First-principles data

Calculations on gaseous PbS2⁻ (doublet, anion of: lead disulfide) with ωB97X-D3(BJ) yield a Pb Hirshfeld charge of 0.17 e, a Hirshfeld net atomic charge on each sulfur of -0.58 e, a Hirshfeld spin density on Pb of 0.30 and a Hirshfeld atomic spin population of each S of 0.35.
Calculations on CH3CHCH2(ads) on NiSi2(111) with Si termination with rev-vdW-DF2 yield a d_min(C–Si), adsorbate C to surface Si of 1.95 Å, a C–H bond distance in the adsorbate of 1.10 Å and a length of the longest C-C bond within the adsorbed species of 1.57 Å.
Calculations on subsurface interstitial H under the Ru(0001) surface (the most weakly bound atom of an adsorbed layer of 10.5 H atoms/nm² (6 per cell), with the others left on the surface, most stable site 2.15 to 4.3 Å deep) with rev-vdW-DF2 (remark: this method missed its lab check on pure metals; reference state: metastable, as a structure with another adatom moved lies lower) yield an energy referenced to hydrogen adsorbed on the surface of 0.92 eV.
Calculations on interstitial O near the interface of amorphous SiO2 on amorphous InGaZnO4 (1.6 Å into the amorphous SiO2 from interface 2, bonded to 2 O at charge +2, bonded to 2 Si at charge -2, Fermi level at the VBM of amorphous InGaZnO4, against O2 molecules) with HISS (remark: one site in one model; not converged with the cell's size; not checked against measurements) yield a ΔEf, charge state 0 of 1.31 eV.
With LAK, we obtain for an N vacancy in a stack of amorphous SiO2 sandwiched between TiN(001) electrodes, with an excess of 1.7 O per nm² (outermost electrode layer at interface 1, site coordinated by 5 Ti, 8.6×10¹³ cm⁻²) (remark: one site in one model; not checked against measurements) a defect formation energy for electrons exchanged with the electrode Fermi level, with respect to N2 molecules of 3.04 eV.
With HSE06 (relaxed in HSE06), we obtain for Cl on O's site in amorphous In-Ga-Zn oxide (In:Ga:Zn = 1:3:2) (at an O site originally bonded to Ga at 1.84 Å, Ga at 1.85 Å, Zn at 1.99 Å) (remark: a learned potential made the glass; not checked against measurements; one site in one model; includes a lasting rearrangement of the glass) a (+/−) transition level below the conduction band of -0.10 eV.
With a collision-limit estimate on r²SCAN-D4//PBE0-D3(BJ), we obtain for the gas-phase reaction Ti(CH2tBu)Cl3 → TiCl3 + CH2tBu (remark: not checked against measurements) an upper bound on log10(k∞/s⁻¹) at 200 °C of -3.8, an upper bound on log10(k∞/s⁻¹) at 300 °C of 0.3 and an upper bound on log10(k∞/s⁻¹) at 400 °C of 3.2.
With PBE0-D3(BJ), we obtain for gaseous [GaCl2I]2 a closest Ga-Cl separation between the central atom and its ligands of 2.116 Å, a d_max(Ga-Cl), center to ligand of 2.326 Å, an interatomic distance between the central gallium atom and the iodine atom of the ligand of 2.452 Å, a central Ga atomic charge from intrinsic atomic orbitals of 0.57 e, an atoms-in-molecules (AIM) charge of the central Ga atom of 1.47 e and a r(M···M) between the two central atoms of 3.276 Å.
With r²SCAN+rVV10, we obtain for Sc-doped antipolar o-HfO2 (Pbca), Sc on 6.25% of cation sites, 1.56% compensating and 1.56% uncompensated V_O as fractions of O sites (fully relaxed, single Hf30Sc2O62 SQS) a CN_eff(Sc) of 5.9, a mean bond distance of Sc to its bonded neighbours of 2.127 Å, a CN_eff(Hf) of 6.7, a mean bond distance of Hf to its bonded neighbours of 2.129 Å, a CN_eff(O) of 3.4 and a mean bond distance of O to its bonded neighbours of 2.128 Å.
With B2GP-PLYP-D3(BJ)//ωB97X-D3(BJ), we obtain for the gas-phase dissociative ionization e⁻ + TiCl(OEt) → Ti(OEt) + Cl⁺ + 2 e⁻ (remark: not checked against measurements; a ground state's spin is unsure) a thermodynamic energy threshold E_thr at 0 K of 18.28 eV.
Calculations on a Zn atom (bonded to 4 O at 1.91 to 2.07 Å) in amorphous In-Ga-Zn oxide (In:Ga:Zn = 1:1:2) (defect-free, quenched sample 2) with r²SCAN with semicore states (remark: such values missed their lab check; a learned potential made the glass) yield a nuclear quadrupole coupling constant C_Q of ⁶⁷Zn of 21.4 MHz.
With LDA, we obtain for Sc-substituted wurtzite GaN (41.7% cation-site substitution) ((0001) layer under equibiaxial strain of -3%, one Ga28Sc20N48 special quasi-random cell, domain-wall-free polarity inversion through the h-BN-like layered structure) a c-axis spontaneous polarization, half the polarization change on switching of 129.8 μC/cm².